Simulation summary

According to r²SCAN, KBi2NbO6 [R3] has a D_calc of 6.763 g/cc, a mean nearest-neighbor separation of 2.121 angstrom, a unit-cell edge length a of 5.979 angstrom, a lattice parameter c of 15.37 angstrom and a mean Bi-site bond distance (CN = 6) of 2.392 angstrom. According to r²SCAN+rVV10, SnMgSi2O6 [R-3, rhombohedral] (R3-type order, 75% pairs of dissimilar atoms) has a D_calc of 3.945 g/cc, a mean nearest-neighbor separation of 1.830 angstrom, a unit-cell edge length a of 4.742 angstrom and a lattice parameter c of 38.28 angstrom.